Calculated properties

With optB88-vdW, we obtain for RbAgB2F8 (Amm2) a CBM effective mass of 0.89 mₑ.
Calculations on an atomically thin sheet of C2O4Pb (P-1, #2) (2L) with DFT-LDA yield a CBM effective mass of 3.52 mₑ.
With rev-vdW-DF2, we obtain for an atomically thin sheet of HfSSe (C2/m, #12) (3L) a CBM effective mass of 0.34 mₑ.
Calculations on SrPbHfTiO6 (I-4) with DFT-LDA (remark: doubtful) yield a CBM effective mass of 0.85 mₑ.